First-principles data

DFT-HSE06 predicts that PdK2F3Br (space group Amm2) (remark: doubtful) has a hole effective mass (harmonic mean over directions) of 1.358 m_0.

DFT-r2SCAN gives Hg2Cu4SiGeS8 (space group Pm) (-1% uniaxial strain along [100]) a lowest optical phonon frequency at Γ (imaginary shown as negative) of 31.72 cm⁻¹.